{"compound": "gaseous YF3", "system": "name: yttrium trifluoride", "method": "binary-encounter-Bethe (BEB) theory on G0W0 levels//ωB97X-D3(BJ)", "remark": "not checked against measurements", "peak electron-impact TICS [Å²]": 7.66, "energy of the electron-impact ionisation cross-section maximum [eV]": 108}
{"compound": "amorphous Ga-Zn-O with Ga:Zn = 5:1", "system": "O atom (bonded to 3 Ga; 3.67 Å from the defect) at interstitial H (charge -1; as H on metal; nearest metals Zn at 1.6 Å, Ga at 1.8 Å, Ga at 2.7 Å, Ga at 2.8 Å and Ga at 2.8 Å)", "method": "r²SCAN", "remark": "not checked against measurements; a learned potential made the glass; usually not the lowest form at this charge; without the cell's charged background, about 0.2 eV higher per unit of positive charge; with the core hole its sign may differ", "initial-state oxygen 1s core-electron binding energy minus its mean value in the film without defects [eV]": 0.95, "O 1s BE shift (initial state only, same atom, defective minus pristine) [eV]": -0.14}
{"compound": "zinc-blende indium monophosphide", "system": "pair made of hydrogen at an interstitial site and a selenium-on-phosphorus substitution, charge 0, atom: Se with 4 In at 2.68 to 3.13 Å, part of the defect", "method": "HSE06 ΔSCF on r2SCAN geometries", "remark": "such values missed their lab check, which had only other elements; one k-point can split like atoms by about 0.3 eV", "Se 3d BE shift referenced to the selenium-on-phosphorus defect with charge +1 [eV]": -0.53}
{"compound": "single W adatom on Mo(110) with 0.25 ML Ta substituted into the top layer", "method": "transition-state theory on RPBE with r2SCAN+rVV10's prefactor", "remark": "not checked against measurements; the added element's arrangement is assumed", "k_hop per path along the easiest direction (T = 25 °C) [s⁻¹]": 7.7e-10, "k_hop per path along the easiest direction (T = 100 °C) [s⁻¹]": 1.5e-05, "k_hop per path along the easiest direction (T = 250 °C) [s⁻¹]": 1.2, "k_hop per path along the easiest direction (T = 400 °C) [s⁻¹]": 630}
{"compound": "interstitial Ga near the interface of amorphous SiO2 on amorphous InGaZnO4 (model 2)", "system": "2.3 Å into the amorphous SiO2 from interface 2, bonded to 5 O at charge +3, bonded to 1 O at charge +1, Fermi level at the VBM of amorphous InGaZnO4, against α-Ga", "method": "HSE06", "remark": "one site in one model; its depth differs with its charge; a hybrid's energy for a metal is a doubtful reference; not checked against measurements", "defect formation energy in charge state +2 [eV]": -3.96}
{"compound": "c-elemental silicon", "system": "pair made of chlorine at an interstitial site and carbon on a lattice site, net spin 1 μB at charge 0 and 0 μB at charge -1, in a metastable form at charge -1", "method": "DD-r2SCAN", "remark": "one charge would lose its carrier to a band; such barriers missed their lab check, and real ones can be far lower", "classical thermal barrier for electron capture from the 1D configuration-coordinate model, starting charge state 0 [eV]": 0.05, "electron capture barrier from Marcus theory (initial charge state 0) [eV]": 0.05}
{"compound": "baddeleyite-type hafnium(IV) oxide", "system": "pair made of a nitrogen-on-oxygen substitution and a barium-on-hafnium substitution, charge +3, on the O site with 3 Hf at 2.04 to 2.14 Å", "method": "r²SCAN", "remark": "such values missed their lab check", "O 1s BE shift vs. defect-free bulk in the initial-state approximation (single atom 3.2 Å from the defect centre, higher-valued of 2 environments at this distance) [eV]": 1.40, "initial-state ΔBE(O 1s) vs. defect-free crystal (single atom at r = 3.3 Å from defect center) [eV]": 0.84, "initial-state ΔBE(O 1s) vs. defect-free crystal (single atom at r = 3.7 Å from defect center) [eV]": 0.84, "O 1s core-electron binding energy shift ΔCEBE referenced to defect-free bulk (initial-state model, mean of 2 atoms at a distance of 4.2 Å from the defect centre) [eV]": 0.49, "initial-state ΔBE(O 1s) vs. defect-free crystal (single atom at r = 4.6 Å from defect center) [eV]": 1.08, "initial-state ΔBE(O 1s) vs. defect-free crystal (single atom at r = 5.4 Å from defect center) [eV]": 0.86}
{"compound": "Cr at the coincidence interface of Ru(0001) with N-terminated TiN(111)", "system": "one solute atom per 1.01 nm², matched at 16:13 surface cells, rotated by 13.9°, TiN strained by 0.3% and 0.3%", "method": "RPBE", "remark": "the same calculation in r2SCAN missed its lab check; an idealized interface, with no sites tried inside the TiN", "Δ(2γ_int) per solute atom in the Rice-Wang model, solute on the Ru fracture surface (negative = embrittling) [eV]": 0.41}
{"compound": "reaction SiH₃Cl* → SiH₂Cl* + H* on Si-terminated PtSi(011) (axes b < a < c) precovered with 15.8 Si per nm²", "system": "1.58 nm² cell", "method": "harmonic transition-state theory on RPBE//rev-vdW-DF2", "remark": "the search may have missed a lower arrangement of the layer", "reactive sticking coefficient at 300 °C (log10)": -10.0}
{"compound": "gas-phase dissociative ionization e⁻ + MnCp(C2H4)(CO)2 → MnCp(C2H4)(CO) + CO⁺ + 2 e⁻", "method": "ωB97M-V//ωB97X-D3(BJ)", "remark": "not checked against measurements; the double hybrid and the other functionals disagree; a ground state's spin is unsure", "thermochemical reaction threshold ΔE(0 K) [eV]": 15.51}
{"compound": "amorphous HfO2 on amorphous In2O3", "system": "O atom (bonded to 4 In at 2.09 to 2.30 Å; 3.8 Å from the defect's centre; 4.8 Å into the amorphous In2O3 from the interface) at an O vacancy (charge +2; 2.6 Å into the amorphous In2O3 from the interface) in a stack", "method": "HSE06 ΔSCF", "remark": "atoms' shifts narrowly missed their lab check; one small model of the interface; includes a wider rearrangement of the stack", "change in the same atom's O 1s binding energy on introducing the defect [eV]": 1.00}
{"compound": "SiO2 on Si(111)", "system": "O atom (bonded to 2 Si at 1.63 to 1.66 Å with an angle of 137°; 3.3 Å from the defect's centre; 0.8 Å into the amorphous SiO2 from the interface) at interstitial H (charge 0; spin moment 1 μB; 2.0 Å into the amorphous SiO2 from the interface) in a stack", "method": "PBEsol ΔSCF on HSE06 geometries", "remark": "atoms' shifts narrowly missed their lab check; one small model of the interface; a bond of the stack has broken", "O 1s core-level shift in the initial-state approximation, relative to the average for atoms inside the amorphous SiO₂ in the absence of the defect [eV]": 0.06, "ΔBE(O 1s), final-state component, w.r.t. avg. BE inside defect-free a-SiO₂ [eV]": -1.17}
{"compound": "Al,W co-doped antipolar orthorhombic Pbca Hf₀.₅Zr₀.₅O₂ with 12.5% Al and 6.25% W on the cation sites", "system": "stress-free, one quasi-random Hf13Zr13Al4W2O64 cell", "method": "LDA", "remark": "not checked against measurements", "relative energy with respect to the ferroelectric Pca2_1 phase [meV per formula unit]": 14.7}
{"compound": "amorphous Ga-Zn-O with Ga:Zn = 2:1", "system": "Zn atom (bonded to 4 O; 3.89 Å from the defect) at interstitial H (charge -1; as H on metal; nearest metals Ga at 1.6 Å, Zn at 1.9 Å, Ga at 3.0 Å, Ga at 3.3 Å and Ga at 3.6 Å)", "method": "r²SCAN", "remark": "not checked against measurements; a learned potential made the glass; usually not the lowest form at this charge; includes a lasting rearrangement of the glass; without the cell's charged background, about 0.2 eV higher per unit of positive charge; with the core hole its sign may differ", "initial-state zinc 1s core-electron binding energy minus its mean value in the film without defects [eV]": -0.43, "Zn 1s BE shift (initial state only, same atom, defective minus pristine) [eV]": 0.06}
{"compound": "clean W(110) surface", "system": "W atom (in Cl4W; bonded to 4 Cl, and to 4 W of the surface) of reacted WCl6 (split into Cl4W (on W) and 2 × Cl (on W)), coverage 0.88 per nm²", "method": "r2SCAN ΔSCF on r2SCAN+rVV10 geometries", "remark": "its lab check passed, but had no case like this; other products may be lower; less sure for a transition metal in a compound", "W 4f7/2 core-level binding energy (CLBE, Fermi-level reference, aligned to one measured peak) [eV]": 31.64, "ΔEB(W 4f7/2) relative to the substrate line [eV]": 0.25, "W 4f7/2 core-level shift excluding final-state screening, relative to the same line of the substrate [eV]": 0.69, "ΔBE_final(W 4f7/2) vs. substrate peak [eV]": -0.44}
{"compound": "gaseous Al2(C6H14NO)2(Me)4 in the saturated vapor over solid Al2(C6H14NO)2(Me)4 (C6H14NO has SMILES CC(C)N([O-])C(C)C)", "system": "molecular crystal, space group P-1, 1 formula unit per primitive cell", "method": "r2SCAN-D4//rev-vdW-DF2", "remark": "the same calculation in rev-vdW-DF2 missed its lab check on differences between like compounds; melting and decomposition are ignored; this method overstates metal-organics' vapor pressures, on average over tenfold; a very soft mode may overstate the entropy and pressure", "mole fraction in the saturated vapor at a total pressure of 1 Torr": 1}
{"compound": "Ga7AlAs8", "space_group": "F-43m", "system": "Ba on Ga's site, an ordered alloy, on the 24g site with 4 As neighbours at a mean 2.46 Å", "method": "r²SCAN", "Bader charge of the Ba atom in charge state +1 [e]": 1.28, "Bader charge of the Ba atom in charge state 0 [e]": 1.28, "Bader charge of the Ba atom in charge state -1 [e]": 1.28}
{"compound": "amorphous indium gallium zinc oxide with an atomic ratio of In:Ga:Zn = 1:3:6", "system": "O atom (bonded to 1 Ga and 3 Zn at 1.91 to 2.10 Å), defect-free, quenched sample 6", "method": "HSE06 on r2SCAN geometries", "remark": "such values missed their lab check; a learned potential made the glass; the sign means little, as η is near 1", "C_Q (e²qQ/h) of ¹⁷O [MHz]": -2.51}
{"compound": "TiN(100) (clean surface)", "system": "surface N atom (bonded to 5 Ti, and to Al of the adsorbate; level with the adsorbate-free surface's top heavy atom) beside intact adsorbed AlHMe2, coverage 0.86 per nm²", "method": "RPBE ΔSCF on r2SCAN+rVV10 geometries", "remark": "its lab check passed, but had no case like this", "N 1s core-level binding energy (CLBE, Fermi-level reference, aligned to one measured peak) [eV]": 397.16, "ΔEB(N 1s) relative to the substrate line [eV]": -0.06}
{"compound": "amorphous indium gallium zinc oxide with an atomic ratio of In:Ga:Zn = 5:1:3", "system": "In atom (with a share of the trapped electrons; neighbours O at 2.12, 2.14 and 2.16 Å; nearest metal Zn at 2.54 Å; 2.86 Å from the defect) at interstitial H (charge -1; as a hydroxyl; nearest metals Zn at 2.3 Å, In at 2.6 Å, Ga at 2.8 Å, In at 2.9 Å and Zn at 3.0 Å)", "method": "r²SCAN", "remark": "such values missed their lab check, which had only other elements; a learned potential made the glass; it may ionize in a larger cell; metals trap two of the electrons, and in HSE06 such forms are almost never as stable as charge +1", "¹¹⁵In nuclear quadrupole coupling constant (C_Q) [MHz]": 314, "asymmetry parameter of the nuclear quadrupole interaction": 0.72}
{"compound": "aluminium", "space_group": "Fm3̄m", "system": "arsenic atoms randomly occupying aluminum lattice sites, 2.9 per 100 lattice sites", "method": "PBEsol", "closest As···As contact [Å]": 3.11, "shortest As–Al distance [Å]": 2.65, "closest Al···Al contact [Å]": 2.77}
{"compound": "reaction NH₂* + O* → NH* + OH* on the Si/Ti-terminated Ti₅Si₃(0001) surface", "method": "harmonic transition-state theory on r2SCAN+rVV10//rev-vdW-DF2", "remark": "the same calculation in rev-vdW-DF2 missed its lab check on barriers; run without spin, with rev-vdW-DF2's change with spin added; the program warned about an electronic state; an adsorbed atom has sunk below the surface; a much lower path may exist", "log10 of the forward reaction rate per site in s⁻¹ at unit coverages and 200 °C": -15.5, "log10 of the forward reaction rate per site in s⁻¹ at unit coverages and 300 °C": -10.6, "log10 of the forward reaction rate per site in s⁻¹ at unit coverages and 400 °C": -7.2}
{"compound": "gas-phase reaction MoCl5 + SiH3OH → Mo(OSiH3)Cl4 + HCl", "system": "second reactant: a molecular model of a lone silanol, in its smallest model; surface modeled: silica", "method": "transition-state theory with Eckart tunneling on CCSD(T)//ωB97X-D3(BJ)", "remark": "not checked against measurements; its basis overbinds saddles with such heavy atoms, so the barrier is probably too low", "common logarithm of the high-pressure limiting rate coefficient in cm³ molecule⁻¹ s⁻¹ at 100 °C": -16.6, "common logarithm of the high-pressure limiting rate coefficient in cm³ molecule⁻¹ s⁻¹ at 200 °C": -16.3, "common logarithm of the high-pressure limiting rate coefficient in cm³ molecule⁻¹ s⁻¹ at 300 °C": -16.1, "common logarithm of the high-pressure limiting rate coefficient in cm³ molecule⁻¹ s⁻¹ at 400 °C": -15.9}
{"compound": "monoclinic zirconium(IV) oxide", "system": "pair made of a lanthanum-on-zirconium substitution and a gallium-on-zirconium substitution, charge -1, spin 1/2, about C1 symmetry, nucleus: O with 1 Ga at 1.93 Å, 1 O at 2.12 Å, 1 Zr at 2.13 Å and 1 La at 2.48 Å, 2.12 Å from the atom with the most spin", "method": "r2SCAN on HSE06 geometries", "remark": "this charge is never the stable one", "local spin population from Voronoi analysis [electrons]": 0.455}